DFT results

DFT-r2SCAN predicts that cubic Sc3Ga5O12 (Ia-3d) has a theoretical density of 5.26 g cm⁻³, an energy relative to the most stable decomposition products of 51 meV atom⁻¹ and an atomisation energy per atom of 5.72 eV per atom.
DFT-r2SCAN gives orthorhombic Mn5FeIr6 (Cmmm) a theoretical density of 15.19 g cm⁻³, an energy relative to the most stable decomposition products of 20 meV atom⁻¹, an atomisation energy per atom of 5.70 eV per atom and a density of states at the Fermi level of 0.57 per eV per atom.